{"compound": "Zr₂AgAl₂", "space_group": "P4/mbm", "system": "(100) surface, 6.6 Å thick", "method": "HSE", "remark": "doubtful: it includes the strain energy of another functional's geometry", "surface energy [J m⁻²]": 1.95}
{"compound": "Ca5Mg", "space_group": "P4/mmm", "system": "(110) surface, 8.4 Å film", "method": "HSE", "remark": "doubtful: it includes the strain energy of another functional's geometry", "surface energy [J m⁻²]": 0.49}
{"compound": "Ti₂Te", "space_group": "I4/mmm", "system": "(101) surface, 13.0 Å thick", "method": "GGA-PBEsol", "surface energy [J m⁻²]": 1.82}
{"compound": "Rb2MgCl2Br2", "space_group": "I4/mmm", "system": "(100) surface, 12.5 Å film", "method": "optPBE-vdW", "surface energy [J m⁻²]": 0.31}
{"compound": "Zr₂PdAl₃", "space_group": "P6₃/mmc", "system": "(10-10) surface, 4.6 Å thick", "method": "HSEsol+SOC", "remark": "doubtful: it includes the strain energy of another functional's geometry", "surface energy [J m⁻²]": 1.96}
{"compound": "Pd5Ag7", "space_group": "C2/m", "system": "(100) surface, 12.9 Å film", "method": "EAM (force field)", "surface energy [J m⁻²]": 1.27}
{"compound": "SrYO", "space_group": "C2/m", "system": "(110) surface, 7.8 Å film", "method": "GGA-PBEsol", "remark": "doubtful: the cells may differ in a second way, such as a distortion that only some of them made, so their differences needn't come from the stated change", "surface energy [J m⁻²]": 0.64}
{"compound": "SrPd₂Sb₂", "space_group": "P4/nmm", "system": "(100) surface, 13.9 Å thick", "method": "optB88-vdW", "remark": "doubtful: it includes the strain energy of another functional's geometry", "surface energy [J m⁻²]": 0.68}
{"compound": "LaGaAl3", "space_group": "I4mm", "system": "(100) surface, 10.6 Å film", "method": "DFT-LDA", "remark": "doubtful: it includes the strain energy of another functional's geometry", "surface energy [J m⁻²]": 1.11}
{"compound": "HCoOCl", "space_group": "P6₃mc", "system": "(11-20) surface, 6.6 Å thick", "method": "r²SCAN", "surface energy [J m⁻²]": 0.36}
{"compound": "TiCuSb", "space_group": "I4/mmm", "system": "(001) surface, 13.4 Å thick", "method": "r²SCAN", "surface energy [J m⁻²]": 0.80}
{"compound": "Hf₂Rh₂In", "space_group": "P4/mbm", "system": "(100) surface, 3.8 Å thick", "method": "N12", "remark": "doubtful: it includes the strain energy of another functional's geometry", "surface energy [J m⁻²]": 1.94}
{"compound": "ZnInNO", "space_group": "Pca2₁", "system": "(100) surface, 11.7 Å thick", "method": "HISS", "remark": "doubtful: it includes the strain energy of another functional's geometry", "surface energy [J m⁻²]": 1.27}
{"compound": "Fe₅Co₄Ni", "space_group": "P4/m", "system": "(101) surface, 10.3 Å thick", "method": "EAM (force field)", "surface energy [J m⁻²]": 2.02}
{"compound": "Rh₄CoNi₄", "space_group": "I4/mmm", "system": "(110) surface, 10.8 Å thick", "method": "r²SCAN", "remark": "doubtful: it includes the strain energy of another functional's geometry", "surface energy [J m⁻²]": 2.27}
{"compound": "ordered CdS₀.₆Se₀.₄", "space_group": "Imm2", "system": "(100) surface, 8.4 Å thick", "method": "GGA-PBEsol", "surface energy [J m⁻²]": 0.38}
{"compound": "TiZn", "space_group": "P4/mmm", "system": "(101) surface, 9.0 Å film", "method": "r2SCAN+rVV10", "surface energy [J m⁻²]": 2.18}
{"compound": "ScPtAl", "space_group": "Pnma", "system": "(001) surface, 11.3 Å thick", "method": "HSE", "remark": "doubtful: it includes the strain energy of another functional's geometry", "surface energy [J m⁻²]": 1.76}
{"compound": "Pb₂SnS₃", "space_group": "Immm", "system": "(001) surface, 18.6 Å thick", "method": "DFT-LDA", "remark": "doubtful: it includes the strain energy of another functional's geometry", "surface energy [J m⁻²]": 0.54}
{"compound": "Au₃Cu₂In", "space_group": "Cmmm", "system": "(010) surface, 19.4 Å thick", "method": "WC", "remark": "doubtful: it includes the strain energy of another functional's geometry", "surface energy [J m⁻²]": 1.12}
{"compound": "MgPbSSe", "space_group": "P-6m2", "system": "(11-20) surface, 10.0 Å film", "method": "PET-OMat-S (machine-learned potential)", "surface energy [J m⁻²]": 0.36}
{"compound": "Pt₇Ag₅", "space_group": "C2/m", "system": "(001) surface, 20.6 Å thick", "method": "r2SCAN+SOC", "remark": "doubtful: it includes the strain energy of another functional's geometry", "surface energy [J m⁻²]": 1.38}
{"compound": "Sc5Bi", "space_group": "Cmmm", "system": "(010) surface, 13.9 Å film", "method": "MACE-MPA-0 (machine-learned potential)", "surface energy [J m⁻²]": 1.41}
{"compound": "SnGeO4", "space_group": "C2/m", "system": "(001) surface, 7.4 Å film", "method": "HSE12", "remark": "doubtful: it includes the strain energy of another functional's geometry", "surface energy [J m⁻²]": 0.58}